C1 N3 Ti4 in Cmmm, no. 65, +1.6% strain along the [010] axis, no transverse cell relaxation / GFN1-xTB (tight binding) / strain energy per atom 3.149 meV per atom / uniaxial stress (+ tensile, − compressive) 5.744 GPa
CdNb2O6 in C2/m / DSH / calculated minimum direct band gap 5.918 eV / median energy of optical excitations 10.17 eV